According to DFT-r2SCAN, CoRu3(10-11) surface (P-6m2) (outermost layer Ru, subsurface Ru and Ru) has an E_vac − EF of 4.74 eV.
At the DFT-r2SCAN level, Mg2Rh3Sb2(10-11) surface (R3m) (outermost layer a half-occupied layer of Mg, subsurface Rh, Sb, Rh, Mg and Rh) shows an E_vac − EF of 3.96 eV.